Compound & Space group & System & Functional & E_vac − E_VBM [eV] \\
\hline
GaAl4As2Sb3 & Cm & (010) surface, 8.4 Å film & GGA-PBEsol & 4.99 \\
Ba2SrCl6 & Immm & (110) surface, 8.2 Å film & GGA-PBEsol & 7.11 \\
Li5CuO4 & - & (100) film, about 10 Å thick (on the ordered crystal's own axes), with Na for the outermost Li & r²SCAN & 2.35 \\
(010)-oriented SnZnO2 surface & Pm, No. 6 & 5.1 Å film & HSE & 5.44 \\